Computed values

## zircon-type USiO4
r2SCAN results
total magnetic moment per atom: 0.00 μ_B/atom

## MgGa2Te2Cl2 (space group P3m1)
r2SCAN+rVV10 results
total magnetic moment per atom: 0.00 μ_B/atom

## BaMn2Cu2Sb3 (space group P4mm)
r2SCAN results
total magnetic moment per atom: 0.00 μ_B/atom

## Li3Zr3N5 (space group R3m)
r2SCAN results
total magnetic moment per atom: 0.00 μ_B/atom

## IrBe2 (space group P4/nmm)
r2SCAN results
total magnetic moment per atom: 0.00 μ_B/atom

## ScWO4 (space group C2/m)
r2SCANh results
total magnetic moment per atom: 0.00 μ_B/atom

## ThUCoRu5 (space group P4/mmm)
PBE results
total magnetic moment per atom: 0.00 μ_B/atom

## K2ScTe2F (space group P6_3/mmc)
r2SCAN+rVV10 results
total magnetic moment per atom: 0.00 μ_B/atom

## TlAg2AuS2 (space group P-31m)
HSE06 results
total magnetic moment per atom: 0.00 μ_B/atom

## Ca2InGa3P4 (space group P3m1)
LDA results
total magnetic moment per atom: 0.00 μ_B/atom

## YAgGe (space group P6_3mc)
r2SCAN results
total magnetic moment per atom: 0.00 μ_B/atom

## LaCoO3 (space group Pnma)
r2SCAN results
total magnetic moment per atom: 0.40 μ_B/atom
experiment: LaCoO3 (phase not stated): saturation moment per atom 0.14 μB (epitaxial film under tensile strain)

## LiNiFeV2O8 (space group P-1)
r2SCAN results
total magnetic moment per atom: 0.00 μ_B/atom

## Ba2ZrSnO6 (space group P-3m1)
HSEsol results
total magnetic moment per atom: 0.00 μ_B/atom

## GdCu2 (space group Imma)
r2SCAN+rVV10 results
remark: the magnetic order is undecided
total magnetic moment per atom: 2.48 μ_B/atom

## KBaMn2Bi3 (space group I4/mmm)
r2SCAN results
total magnetic moment per atom: 0.00 μ_B/atom

## NaB2F7 (space group C2/c)
PBE results
total magnetic moment per atom: 0.00 μ_B/atom

## Na3TlFe2O6 (space group C2/m)
r2SCAN+U results
total magnetic moment per atom: 0.00 μ_B/atom

## CaHf(BO3)2 (space group R-3c)
PBE results
total magnetic moment per atom: 0.00 μ_B/atom

## BePO2F3 (space group I2_12_12_1)
r2SCAN results
total magnetic moment per atom: 0.00 μ_B/atom

## Ca2Cu2ZnGe3 (space group Amm2)
r2SCAN results
total magnetic moment per atom: 0.00 μ_B/atom

## ScOs2Ga (space group Fm-3m)
PBE results
total magnetic moment per atom: 0.00 μ_B/atom

## orthorhombic Ca3AsN
r2SCANh results
total magnetic moment per atom: 0.00 μ_B/atom

## RaBaFeWO6 (space group I-4m2)
r2SCAN results
total magnetic moment per atom: 0.00 μ_B/atom